Calculated properties

formula	symmetry	case	theory	result
monoclinic GeSiSe3	C2/m	-	r2SCAN+rVV10	magnetization M 0.00 μ_B/atom
NiTi(BO3)2	R-3	-	r2SCAN+U	maximum on-site magnetic moment 1.73 Bohr magnetons; volume magnetization μ0M 0.00 T; energy by which FM order is favored over the best competing order -2 meV per magnetic atom
trigonal titanium beryllium carbide Ti4Be2C5 (01-13) surface	P-3m1	-	r2SCAN	E_vac − EF 4.40 eV
trigonal potassium cobalt platinum oxide KCoPt2O6	P-31m	temperature: 300	Boltzmann equation in r2SCAN+U	r2SCAN+U BTE lattice thermal conductivity κ_lat at 300 K, averaged over x, y and z 20.86 W/m-K; lattice thermal conductivity along the least conductive direction at 300 K (r2SCAN+U) 1.24 W/m-K; ratio of the largest to the smallest principal lattice thermal conductivity at 300 K in r2SCAN with a Hubbard U correction 24.6; r2SCAN+U average phonon linewidth-to-frequency ratio at 300 K 0.7 %; κC/(κP + κC) at T = 300 K (r2SCAN+U phonon BTE) 1.00 %
rhombohedral iridium silicide Ir4Si3	R-3m	-	r2SCAN	theoretical density 14.56 g/cc; crystal binding energy relative to isolated atoms 6.66 eV atom⁻¹; total density of states (TDOS) at EF 0.205 per eV per atom
rhombohedral BiSb2Te4	R-3m	-	vdW-DF-cx	theoretical density 7.25 g/cc; total density of states (TDOS) at EF 0.479 per eV per atom
hexagonal thallium vanadium tungsten selenide TlVW2Se6	P-62m	temperature: 300	Boltzmann equation in PET-MAD, on a structure that the potential relaxed and DFT didn't	relative coherence contribution to the lattice thermal conductivity at 300 K (BTE, machine-learned potential) 1.41 %; relative contribution of four-phonon processes to the scattering of heat-carrying modes at 300 K, from the Boltzmann transport equation with a machine-learned potential 8.0 %; Λ50 at 300 K (phonon BTE, MLIP) 33.2 nm; lattice thermal conductivity κa at 300 K (Boltzmann transport, ML potential) 7.26 W/m-K; κL along b at 300 K (BTE, MLIP) 7.26 W/m-K; κL along c at 300 K (MLIP-BTE) 0.63 W/m-K
half-Heusler ZrCoSb (210) surface	-	spin polarization neglected	r2SCAN	surface energy per unit area 2.03 J m⁻²
Li2PdSi	R-3m	-	r2SCAN	K0 75 GPa
cubic zinc sulfide ZnS (210) surface	Pa-3	-	r2SCAN	surface energy per unit area 0.47 J m⁻²
CoAlB2O6	R-3	temperature: 300	Boltzmann equation in PET-MAD, on a structure that the potential relaxed and DFT didn't	relative coherence contribution to the lattice thermal conductivity at 300 K (BTE, machine-learned potential) 0.72 %; relative contribution of four-phonon processes to the scattering of heat-carrying modes at 300 K, from the Boltzmann transport equation with a machine-learned potential 2.2 %; Λ50 at 300 K (phonon BTE, MLIP) 62.8 nm; lattice thermal conductivity κa at 300 K (Boltzmann transport, ML potential) 50.08 W/m-K; κL along b at 300 K (BTE, MLIP) 50.08 W/m-K; κL along c at 300 K (MLIP-BTE) 40.04 W/m-K
cubic In3SeS3 (210) surface	I-43m	-	r2SCAN	surface energy per unit area 0.31 J m⁻²